First-principles data

compound & space group & case & theory & remark & smallest-magnitude principal component of the carbon-13 HFC tensor [MHz] & A(¹³C) principal value (second largest in magnitude) [MHz] & largest-magnitude principal value of the ¹³C hyperfine tensor [MHz] & core-polarization contribution to the ¹³C isotropic hyperfine coupling constant [MHz] \\
\hline
cubic diamond (C) & - & substitutional O complexed with substitutional S, charge +1, spin 1/2, about Cs symmetry, nucleus: C with 4 C at 1.48 to 1.55 Å, 1.48 Å from the atom with the most spin, mean of 2 alike & HSE06 & - & -25.6 & -28.9 & -30.1 & 3.11 \\
4H-SiC & P6₃mc, #186 & Sc-on-Si substitution complexed with interstitial O, 4H polytype, charge +1, spin 1, on the quasi-cubic site of Si, about C1 symmetry, nucleus: C with 3 Si at 1.85 to 1.88 Å and 1 Sc at 2.13 Å, 3.68 Å from the atom with the most spin & HSE06 & the ground state is unsure & 1.87 & 2.24 & 73.1 & -27.5 \\